| formula | system | theory | result |
|---|---|---|---|
| gaseous BHF2 | - | PBE0-D3(BJ) | total dipole moment 0.90 D; HOMO energy (E_HOMO) -10.88 eV; calculated HOMO-LUMO gap (E_LUMO − E_HOMO) 10.40 eV; zero-point vibrational energy (ZPVE) 47.0 kJ mol⁻¹; standard molar entropy S°_m(298 K) 245 J/(mol K) |
| isolated neutral Hf–W diatomic system | sign convention: + for a positive W end, state: lowest found | scalar-relativistic r²SCAN | dipole moment at a separation of 0.4 Å -2.20 D; dipole moment at a separation of 0.45 Å 0.95 D; dipole moment at a separation of 0.5 Å -0.44 D; dipole moment at a separation of 0.6 Å 0.45 D; dipole moment at a separation of 0.7 Å 0.32 D; dipole moment at a separation of 0.8 Å 0.13 D |
| gaseous ZrCl3(OtBu) | name: (tert-butoxo)trichlorozirconium | ωB97M-V without VV10//ωB97X-D3(BJ) | permanent dipole moment 4.03 D |
| gaseous SnMe3(SMe) | - | PBE0-D3(BJ) | dipole moment μ 2.11 D; E(HOMO) -6.33 eV; calculated frontier orbital energy gap 5.87 eV; zero-point vibrational energy (ZPVE) 385.4 kJ mol⁻¹; absolute entropy at 298 K (standard state) 460 J/(mol K); ω of the strongest IR band (harmonic) 783 1/cm |
| gaseous SnCl2(thf) | thf: tetrahydrofuran | PBE0-D3(BJ) | dipole moment μ 5.50 D; E(HOMO) -7.17 eV; calculated frontier orbital energy gap 5.88 eV; zero-point vibrational energy (ZPVE) 318.1 kJ mol⁻¹; absolute entropy at 298 K (standard state) 439 J/(mol K); ω of the strongest IR band (harmonic) 307 1/cm |
| isolated neutral Na–Ge diatomic system | sign convention: + for a positive Ge end, state: lowest found | scalar-relativistic r²SCAN | dipole moment at a separation of 1.6 Å -2.90 D; dipole moment at a separation of 1.8 Å -4.14 D; dipole moment at a separation of 2 Å -5.08 D; dipole moment at a separation of 2.2 Å -5.77 D; dipole moment at a separation of 2.4 Å -6.35 D |
| gaseous Cu(N(CH3)2)(acac) | acac: acetylacetonate | ωB97X-D3(BJ) | total dipole moment 0.32 D |
| isolated neutral Ga–Pd diatomic system | sign convention: + for a positive Pd end, state: lowest found | scalar-relativistic r²SCAN | dipole moment at a separation of 0.7 Å -1.89 D; dipole moment at a separation of 0.8 Å -1.75 D; dipole moment at a separation of 0.9 Å -0.46 D; dipole moment at a separation of 1 Å 0.17 D; dipole moment at a separation of 1.1 Å -1.77 D; dipole moment at a separation of 1.2 Å -1.39 D |
| gaseous CrO2Cl | - | ωB97X-D3(BJ) | total dipole moment 0.92 D |
| gaseous Sn(CH3)4 | - | ωB97X-D3(BJ) | total dipole moment 0.00 D |
| an isolated pair of neutral As and Au atoms | lowest electronic state found, positive if the Au end is positive | scalar-relativistic r²SCAN | dipole moment at a separation of 0.35 Å -2.37 D; dipole moment at a separation of 0.4 Å -2.95 D; dipole moment at a separation of 0.45 Å -3.54 D; dipole moment at a separation of 0.5 Å -4.15 D; dipole moment at a separation of 0.6 Å -2.95 D; dipole moment at a separation of 0.7 Å -2.40 D |
| gaseous Se(NMe2)2 | - | PBE0-D3(BJ) | dipole moment μ 1.86 D; E(HOMO) -6.14 eV; calculated frontier orbital energy gap 5.87 eV; zero-point vibrational energy (ZPVE) 432.1 kJ mol⁻¹; absolute entropy at 298 K (standard state) 402 J/(mol K); ω of the strongest IR band (harmonic) 3046 1/cm |
| gaseous BH3(PH3) | name: trihydrido(phosphine)boron | ωB97M-V without VV10//ωB97X-D3(BJ) | permanent dipole moment 4.06 D |
| gaseous WO2F | - | PBE0-D3(BJ) | total dipole moment 2.22 D; HOMO energy (E_HOMO) -8.05 eV; calculated HOMO-LUMO gap (E_LUMO − E_HOMO) 4.03 eV; zero-point vibrational energy (ZPVE) 20.7 kJ mol⁻¹; standard molar entropy S°_m(298 K) 316 J/(mol K) |
| gaseous cod | name: 1,5-cyclooctadiene | ωB97M-V without VV10//ωB97X-D3(BJ) | permanent dipole moment 0.26 D; mean static electronic polarisability 14.1 Å^3 |
| gaseous CoCpI | - | ωB97X-D3(BJ) | total dipole moment 3.70 D |
| isolated neutral Sc–Zr diatomic system | sign convention: + for a positive Zr end, state: lowest found | scalar-relativistic r²SCAN | dipole moment at a separation of 0.25 Å 1.92 D; dipole moment at a separation of 0.3 Å 1.88 D; dipole moment at a separation of 0.35 Å -0.30 D; dipole moment at a separation of 0.4 Å -1.07 D; dipole moment at a separation of 0.45 Å -2.09 D; dipole moment at a separation of 0.5 Å 1.46 D |
| isolated neutral P–Cs diatomic system | sign convention: + for a positive Cs end, state: lowest found | scalar-relativistic r²SCAN | dipole moment at a separation of 0.6 Å 1.85 D; dipole moment at a separation of 0.7 Å 2.31 D; dipole moment at a separation of 0.8 Å 3.68 D; dipole moment at a separation of 0.9 Å 4.08 D; dipole moment at a separation of 1 Å 3.67 D; dipole moment at a separation of 1.1 Å 2.11 D |
| gaseous PdO(OH) | name: hydroxooxopalladium | ωB97M-V without VV10//ωB97X-D3(BJ) | permanent dipole moment 1.28 D |
| gaseous W(C11H11)(allyl)(CO)2 (C11H11 has SMILES Cc1ccc(C)[c-]2cccc12) | from the crystal with space group P21/c, 4 formula units per primitive cell, hypothetical packing copied from the Mo analogue | rev-vdW-DF2 | permanent dipole moment 5.66 D; mean W-C bond length 2.265 Å |
| gaseous InCl2(hfac) | hfac: hexafluoroacetylacetonato | PBE0-D3(BJ) | dipole moment μ 2.01 D; E(HOMO) -8.77 eV; calculated frontier orbital energy gap 5.17 eV; zero-point vibrational energy (ZPVE) 182.7 kJ mol⁻¹; absolute entropy at 298 K (standard state) 560 J/(mol K); ω of the strongest IR band (harmonic) 1701 1/cm |
| gaseous MeSO3H | name: methanesulfonic acid | ωB97M-V without VV10//ωB97X-D3(BJ) | permanent dipole moment 3.79 D |
| gaseous SnCl2(NMe2)2 | - | PBE0-D3(BJ) | dipole moment μ 2.73 D; E(HOMO) -6.69 eV; calculated frontier orbital energy gap 5.11 eV; zero-point vibrational energy (ZPVE) 436.4 kJ mol⁻¹; absolute entropy at 298 K (standard state) 498 J/(mol K); ω of the strongest IR band (harmonic) 2982 1/cm |
| gaseous Pt(CH3)4 | - | ωB97X-D3(BJ) | total dipole moment 0.42 D |